{"formula": "gaseous SnCl4(NH3)", "case": "name: amminetetrachlorotin", "xc": "ωB97X-D3(BJ)", "zero-point energy [eV]": 1.206}
{"formula": "the gas-phase dissociative electron attachment e⁻ + GeClBr3 → GeBr3 + Cl⁻", "xc": "CCSD(T)//ωB97X-D3(BJ)", "remark": "not checked against measurements", "minimum energy thermochemically required for the reaction at 0 K [eV]": 0.17}
{"formula": "gas-phase reaction ZrCl3(NiPr2) → ZrCl3(NHiPr) + propene", "xc": "transition-state theory on ωB97M(2)//PBE0-D3(BJ)", "remark": "not checked against measurements", "log10 of the HPL rate constant k∞ in s⁻¹ at 200 °C": -16.4, "log10 of the HPL rate constant k∞ in s⁻¹ at 300 °C": -11.0, "log10 of the HPL rate constant k∞ in s⁻¹ at 400 °C": -7.3}
{"formula": "bare TiN(100)", "case": "F atom (bonded to Ti of the surface) of reacted hexafluoroacetylacetone (enol) (split into C5H2F5O2 (on Ti) and F (on Ti)), coverage 0.86 per nm²", "xc": "r2SCAN+rVV10", "remark": "other products may be lower", "length of the F-Ti bond to the substrate [angstrom]": 1.82, "perpendicular height above the outermost heavy atom of the adsorbate-free substrate [angstrom]": 1.9}
{"formula": "H/Ge(100), coverage 9.4 H nm⁻², adsorbed on the clean p(2×2) buckled-dimer reconstruction", "case": "removal of one surface atom as GeH2(g), simulation cell with a 1.28 nm² cross-section parallel to the surface", "xc": "RPBE//r2SCAN+rVV10", "remark": "not checked against measurements; a rebuilt layer, which a real surface needn't reach; an upper bound", "removal energy of the most easily removed site found, with surface species providing any ligands [eV]": 2.72}
{"formula": "amorphous HfO2 on an amorphous InGa3Zn2O8 substrate", "case": "Ga atom (bonded to 5 O at 1.89 to 2.03 Å; 2.1 Å from the defect's centre; 2.5 Å into the amorphous InGa3Zn2O8 from the interface) at an O vacancy (charge 0; 2.5 Å into the amorphous InGa3Zn2O8 from the interface) in a stack", "xc": "PBEsol ΔSCF on HSE06 geometries", "remark": "atoms' shifts narrowly missed their lab check; one small model of the interface", "change in the same atom's Ga 2p binding energy on introducing the defect [eV]": 0.25, "initial-state component of the Ga 2p CLS vs. the same atom in the defect-free cell [eV]": 0.60, "final-state contribution to the Ga 2p core-level shift relative to the same atom without the defect [eV]": -0.35}
{"formula": "bare (0001)-oriented ruthenium surface", "case": "N atom (in C6H18HfN3; bonded to 2 C and Hf, and to Ru of the surface; one of 2 alike) of the adsorbed product of the step Hf(NMe2)4 → Hf(NMe2)3* + NMe2*, adsorbed at a surface density of 0.99 × 10¹⁴ per cm²", "xc": "RPBE ΔSCF on r2SCAN+rVV10 geometries", "remark": "its lab check passed, but had no case like this; the product may have lower forms", "binding energy of the N 1s photoemission line (zero at the Fermi level, calibrated using one measured line) [eV]": 398.62}
{"formula": "HfF4 (100) surface", "case": "reaction Hf* + 4 F* + 4 CH3OH(g) → Hf vacancy + Hf(OCH3)4(g) + 4 HF(g) at a top Hf atom (originally bonded to 6 F), simulation cell with a 1.52 nm² cross-section parallel to the surface", "xc": "rev-vdW-DF2//r2SCAN+rVV10", "remark": "r2SCAN+rVV10 missed its lab check on which materials etch", "overall reaction energy, normalized per atom removed [eV]": 4.47}
{"formula": "gaseous MoOCl(OMe)", "case": "name: chloro(methoxo)oxomolybdenum", "xc": "B2GP-PLYP-D3(BJ)//ωB97X-D3(BJ)", "remark": "not checked against measurements", "IE_v [eV]": 8.33, "adiabatic ionisation energy [eV]": 7.96, "vertical electron affinity (VEA) [eV]": 1.31, "adiabatic electron affinity (AEA) [eV]": 1.47, "negative-ion vertical detachment energy [eV]": 1.61}
{"formula": "Pd5SnSi", "sg": "P4/mmm", "case": "r2SCAN structure", "xc": "LAK + Boltzmann transport with a constant mean free path", "remark": "not checked against measurements", "transverse orbital magnetoresistance Δρ/ρ at Bλ = 100 T nm (averaged over three axes) [%]": 3.1, "transverse orbital magnetoresistance Δρ/ρ at Bλ = 1000 T nm (averaged over three axes) [%]": 64, "orbital contribution to the longitudinal magnetoresistance at Bλ = 100 T nm, averaged over x, y and z [%]": 0.80, "orbital contribution to the longitudinal magnetoresistance at Bλ = 1000 T nm, averaged over x, y and z [%]": 18}
{"formula": "amorphous Al2O3 on β-Ga2O3(-201)", "case": "Ga atom (bonded to 6 O at 1.91 to 2.18 Å; 2.2 Å into the β-Ga2O3 from the interface) in a stack", "xc": "HSE06", "remark": "one small model of the interface; the glass has partly ordered", "gallium partial atomic charge (IAO scheme, ground state) [e]": 1.12}
{"formula": "otherwise passivated Si(001)-(2×1):H surface", "case": "reaction SiH2Br2(g) → SiH2Br* + Br* (dissociative adsorption) at the two atoms of one dimer (bare Si and bare Si), calculated in a cell of 2.36 square nanometers", "xc": "RPBE//r2SCAN+rVV10", "remark": "not checked against measurements", "energy of adsorption of the unreacted species (exothermic taken as negative) [eV]": 0.04, "final-state energy referenced to the separated reactants [eV]": -1.75}
{"formula": "free-standing HfO2 slab (parent phase: tetragonal P42/nmc, orientation: (101), cation layers: 5)", "case": "reference cell for hkl: 3.6 × 3.6 × 5.2 Å, O → NH substitutions per face: 4 per 45 Å²", "xc": "r2SCAN+rVV10", "remark": "not checked against measurements; it may have no barrier to the lower form; sensitive to the arrangement of H; only metastable", "magnitude of the vacuum-level offset between the two faces [eV]": 0.01, "ionisation potential shift relative to the clean slab (measured from the bulk valence band maximum, averaged over the two faces) [eV]": -1.64}
{"formula": "the gas-phase dissociation In(O)H → InH + O", "xc": "PBE0-D3(BJ)//ωB97X-D3(BJ)", "remark": "not checked against measurements", "BDE at 0 K [eV]": 3.24}
{"formula": "alpha-Al2O3", "case": "F-Ge pair (F_O–Ge_Al), charge 0, atom: Al with 5 O at 1.80 to 1.99 Å and 1 F at 1.91 Å, 1.9 Å from the defect", "xc": "PBEsol ΔSCF on r2SCAN geometries", "remark": "such values missed their lab check, which had only other elements", "Al 2p BE shift vs. pristine crystal [eV]": 0.40}
{"formula": "SiHN(CH3)2* → SiN(CH3)2* + H* on Co/Si-terminated CoSi(100)", "xc": "harmonic transition-state theory on optB88-vdW//rev-vdW-DF2", "remark": "the same calculation in rev-vdW-DF2 missed its lab check on barriers", "log10 of the forward rate constant in s⁻¹ at 200 °C": 9.6, "log10 of the forward rate constant in s⁻¹ at 300 °C": 10.3, "log10 of the forward rate constant in s⁻¹ at 400 °C": 10.9}
{"formula": "β-Si3N4(0001) with OH and NH coverages of 6.0 and 6.0 nm⁻²", "case": "etch step (*N)2SiF2 + HF(g) + NH3(g) → (*N)SiF3 + *NH + NH3(g) (HF breaking the Si-N back bond, with NH3 as the proton's relay; once the site has reacted with 1 HF; the site also has a dative bond to *NH2), computational cell spanning 1.50 nm² in the surface plane", "xc": "HSE06-D3(BJ)//r2SCAN+rVV10", "remark": "not checked against measurements; a lower adsorbed state, with the proton already passed, may exist; a proton is already shared or passed in the adsorbed state; the surface is metastable, as it has a lower form", "co-adsorption energy of the two reactant molecules (negative if bound) [eV]": -1.65}
{"formula": "reaction Al(EtCp)I2* → Al(EtCp)I* + I* on Al/Co-terminated CoAl(110)", "xc": "rev-vdW-DF2", "remark": "this method puts whole depositions too far uphill; a bond is so stretched that an adsorbate may be little more than its pieces", "energy change of the surface reaction, each species adsorbed on its own [eV]": -0.09}
{"formula": "one Ti atom on free-standing graphene with a divacancy rebuilt as three pentagons and three heptagons", "xc": "RPBE on r2SCAN+rVV10 geometries", "remark": "the same calculation in r2SCAN+rVV10 missed its lab check", "binding energy at the global-minimum site with respect to the free atom, positive if bound [eV]": 3.17, "energy of the transition state for crossing the sheet, with the free atom as zero [eV]": 0.79, "energy of the most strongly bound site measured from the adatom state on the pristine sheet [eV]": -2.04, "ETS for penetration vs. adatom on the pristine sheet [eV]": 1.92}
{"formula": "interstitial O in a metal/insulator/metal stack of amorphous SiO2 between Ru(0001) electrodes, with 1.1 more O per nm²", "case": "1.2 angstrom from the electrode's outer atomic plane at interface no. 1, 10.5×10¹³ per square centimetre", "xc": "r2SCAN", "remark": "one site in one model; only its sign was checked against measurements", "shift of the metal/oxide barrier for electrons (positive toward higher effective work function) [eV]": 0.03}
{"formula": "NO on the bare molybdenum (110) surface", "case": "non-dissociative adsorption, θ = 0.89 nm⁻²", "xc": "r2SCAN+rVV10", "remark": "this method missed its lab check", "binding energy to the surface (negative if bound) [eV]": -3.96}
{"formula": "one Sn atom on free-standing monolayer 1H-MoS2 with two S vacancies, one in each face and as close as they can be", "xc": "RPBE on r2SCAN+rVV10 geometries", "remark": "the same calculation in r2SCAN+rVV10 missed its lab check; the top is a crossing of two electronic states", "energy of the transition state for crossing the sheet, with the free atom as zero [eV]": 1.98, "ETS for penetration vs. adatom on the pristine sheet [eV]": 2.61}
{"formula": "ytterbium-doped HfO2 in the polar Pca2_1 phase, Yb on 6.25% of cation sites with compensating V_O on 1.56% of O sites", "case": "zero external stress, single Hf30Yb2O63 SQS cell, lowest-lying free (unconstrained) switching path found, 32-f.u. cell", "xc": "HSE06 on r2SCAN+rVV10 geometries", "remark": "4f levels left out", "calculated electronic band gap (at the transition state) [eV]": 4.92}
{"formula": "a-SiO2 with 4.1 surface OH sites per nm²", "case": "etch step (*O)3SiF + H2S(g) → (*O)2SiF(SH) + *OH (H2S breaking the Si-O back bond), Si site with initial bond lengths Si-F 1.58 Å and Si-O 1.60, 1.61, 1.63 Å, breaking the 1.63 Å bond, 1.45 nm² cell", "xc": "HSE06-D3(BJ)//r2SCAN+rVV10 with a ωB97M-V cluster correction", "remark": "r2SCAN+rVV10 missed its lab check on barriers; one patch of a glass that a learned potential made; one site of one small amorphous model; the reference surface relaxed to a lower form; the surface is metastable, as it has a lower form", "E_act (adsorbed reactants → TS) [eV]": 2.11, "transition-state energy minus the sum of the isolated reactant energies [eV]": 1.66, "backward activation energy Ea,b [eV]": 2.01, "overall reaction barrier, taken as the greatest climb from any state to one after it [eV]": 2.11}
{"formula": "4H-SiC", "case": "As on the Si site, 4H, Si(k) site, q = +1, defect concentration 1×10²⁰ cm⁻³, free-carrier scattering neglected, directionally averaged", "xc": "PBEsol (partly with r2SCAN force constants) + T-matrix and Boltzmann transport", "remark": "the same calculation in r2SCAN missed its lab check on dopants that give free carriers; the defect's scattering is probably a little low", "κL (300 K, boundary MFP 20 nm) [W/mK]": 25.9, "κL (300 K, boundary MFP 100 nm) [W/mK]": 57.8, "κL (300 K, boundary MFP 1000 nm) [W/mK]": 111}
{"formula": "HF + GeH3(GeH3) → GeH2F(GeH3) + H2 (in water)", "case": "undissociated species, c = 1 mol/L, pure H2O as implicit solvent only", "xc": "DLPNO-CCSD(T)/CBS//B3LYP-D4 plus ωB97M-V/SMD solvation", "remark": "checked against only a few measurements; the continuum hydrates HF too weakly", "ΔG of reaction (25 °C) [kJ mol⁻¹]": -22.3}
{"formula": "the aqueous oxidation of the Ge-Ge bond of Ge(GeH3)(OH)2-GeH3 (a cluster model of germanium) by Cl2", "case": "3 further explicit waters, etchant at 1 mol/L, one-step oxidation", "xc": "ωB97M-V/SMD//B3LYP-D4", "remark": "this method missed its lab check", "ΔEel(separated reactants → reactant complex) [kJ mol⁻¹]": -41.7, "electronic energy of the transition state relative to the separated reactants (2 Ge-Cl bonds form, Ge-Ge breaks and Cl-Cl breaks) [kJ/mol]": 18.8, "product complex (PC) electronic energy relative to infinitely separated reactants [kJ mol⁻¹]": -368.8}
{"formula": "Al2La", "sg": "Fd-3m", "xc": "PBEsol + defect scattering theory", "remark": "not checked against measurements; this defect holds the excess only above a site fraction of about 1e-09 at 400 °C", "residual resistivity per at.% excess La in the dilute limit, with La_Al antisite defects [micro-ohm cm]": 54.0}
{"formula": "InGaZnO4", "sg": "P2/m", "case": "N on O's site, Ga and Zn ordered in rows, charge +1, spin 1, on the O site with 2 Ga and 2 Zn at a mean 1.99 Å, about Cs symmetry, nucleus: N with 1 Ga at 1.95 Å and 2 Zn at 2.04 to 2.05 Å, part of the defect and with the most spin", "xc": "r2SCAN on HSE06 geometries", "remark": "this charge is never the stable one", "¹⁴N nuclear quadrupole coupling constant [MHz]": -4.32, "atomic spin population (Voronoi partitioning) [electrons]": 1.378}
{"formula": "fluorine adatom on a free-standing trigonal-prismatic (2H) WS2 monolayer", "xc": "HSE06", "remark": "such sites, shapes and spins missed their lab check", "M_tot (spin only, q = +1) [μ_B]": 0.0, "F–S bond length to the nearest neighbor (q = +1) [angstrom]": 1.58, "h_F above the outer atomic plane (q = +1) [angstrom]": 1.40, "Bader charge of F for the defect in charge state +1 [e]": -0.67, "M_tot (spin only, q = 0) [μ_B]": 1, "F–S bond length to the nearest neighbor (q = 0) [angstrom]": 1.86}
{"formula": "a free-standing (101) film of 8 cation layers cut from polar orthorhombic (Pca21) Hf0.5Zr0.5O2", "case": "polar axis c, Hf and Zr in alternate planes, 1×2 cell, with 1 × (OH⁻ added on the positive face and H⁺ added on the negative face) per 74 Å² cell", "xc": "r2SCAN+rVV10", "remark": "not checked against measurements", "interlayer spacing between cation layers 1 and 2 (numbered from the positively polarized surface) [angstrom]": 1.525, "interlayer spacing between cation layers 2 and 3 (numbered from the positively polarized surface) [angstrom]": 1.950, "interlayer spacing between cation layers 3 and 4 (numbered from the positively polarized surface) [angstrom]": 1.811, "interlayer spacing between cation layers 4 and 5 (numbered from the positively polarized surface) [angstrom]": 1.829, "interlayer spacing between cation layers 5 and 6 (numbered from the positively polarized surface) [angstrom]": 1.806, "interlayer spacing between cation layers 6 and 7 (numbered from the positively polarized surface) [angstrom]": 1.931}
{"formula": "Br atom elimination from AsO2Br upon gas-phase electron capture to leave the AsO2⁻ anion", "xc": "r2SCAN-D4//ωB97X-D3(BJ)", "remark": "not checked against measurements", "minimum energy thermochemically required for the reaction at 0 K [eV]": -1.18}